First-principles data

LaIr(10-10) surface in No. 194, 7.7 Å thick layer
functional: TM
remark: doubtful: it includes the strain energy of another functional's geometry
surface formation energy: 1.1 J/m^2

TiMo11(010) surface in No. 65, 19.9 Å thick layer
functional: MACE-MPA-0 (machine-learned potential)
surface formation energy: 2.8 J/m^2

In3Se2S2(010) surface in No. 12, 3.9 Å thick layer
functional: r2SCAN meta-GGA
surface formation energy: 0.3 J/m^2

Sr2ZnGa2(010) surface in No. 12, 7.1 Å thick layer
functional: MACE-MPA-0 (machine-learned potential)
surface formation energy: 0.7 J/m^2

NbAuSe2 in P63/mmc, (10-10) surface, 8.9 Å film
functional: GGA-PBEsol
surface formation energy: 0.8 J/m^2

Ir2RhCo3(11-20) surface in No. 156, 7.9 Å thick layer
functional: MACE-MPA-0 (machine-learned potential)
surface formation energy: 2.4 J/m^2

Zr2AuZn(110) surface in No. 123, 8.7 Å thick layer
functional: PET-MAD-S 1.6 (machine-learned potential)
surface formation energy: 1.7 J/m^2

ZnGaBi in F-43m, (110) surface, 13.9 Å film
functional: GGA-PBEsol
surface formation energy: 0.5 J/m^2